First-principles data

Formula & System & Functional & Remark & Log10 of the net rate per site in s⁻¹, ignoring competing reactions (150 °C) & Log10 of the net rate per site in s⁻¹, ignoring competing reactions (250 °C) & Log10 of the net rate per site in s⁻¹, ignoring competing reactions (350 °C) & Log10 of the net rate per site in s⁻¹, ignoring competing reactions (450 °C) \\
\hline
dried amorphous SiO2, with strained, exposed Si and 1.4 free OH per nm² & reaction O-H* + PCl3 → O-PCl2* + HCl, 1.45 nm² cell, gas at 10 Pa & transition-state theory on rev-vdW-DF2//r2SCAN+rVV10 & this method missed its lab check on sticking probabilities; one patch of a glass that a learned potential made; the slab has a lower form; with estimated vibrations & -10.2 & -8.4 & -7.1 & -6.2 \\